Computed values

Cl-Si(100) surface (2×1, 1 Cl on each dimer atom), etch step Cl2(g) → Cl (on the site's neighbour Si) + Cl (on the site's own Si), with the surface's Si-Si parted (the first reaction of Cl2 near the Si-O back bond of (*O)(*Si)(*SiCl)SiCl; O inserted in one of its back bonds), 1.18 nm² cell | r²SCAN+rVV10 (remark: its k-points omit Γ, so the gap may be too wide) | slab valence band maximum (VBM) including surface states, relative to vacuum, before reaction -6.27 eV | slab conduction band minimum (CBM) including surface states, relative to vacuum, before reaction -4.56 eV
single-silanol-terminated (101) surface of α-cristobalite SiO2 with a hydroxyl density of 4.9 nm⁻², etch step (*O)3Si(OH) + HCOOH(g) → (*O)2Si(OCHO)(OH) + *OH (HCOOH breaking the Si-O back bond), 1.63 nm² cell | r²SCAN+rVV10 | slab valence band maximum (VBM) including surface states, relative to vacuum, before reaction -8.31 eV | slab conduction band minimum (CBM) including surface states, relative to vacuum, before reaction -1.59 eV | transition-state shift in the cell's outward dipole moment, referenced to the surface before the step 0.14 e Å
Si(001)-(2×1):Cl, reaction BH3(g) + Cl* → BH2* + HCl(g) (exchange with a surface group; the two bonds swap partners) at a surface Ge atom next to Si, 2.36 nm² cell | r²SCAN+rVV10 (remark: its k-points omit Γ, so the gap may be too wide) | highest occupied orbital energy E_HOMO of the unreacted slab (vacuum level at zero) -6.40 eV | lowest unoccupied orbital energy of the unreacted slab on the vacuum scale -4.56 eV | position of the slab's highest filled level on the vacuum scale following the reaction and release of any volatile product -6.30 eV
initially bare monoclinic HfO2(-111), after adsorbing 1.5 HF per nm², 1.31 nm² cell | r²SCAN+rVV10 | valence band edge of the slab, referenced to the vacuum level -6.83 eV | LUMO level of the slab relative to vacuum -2.34 eV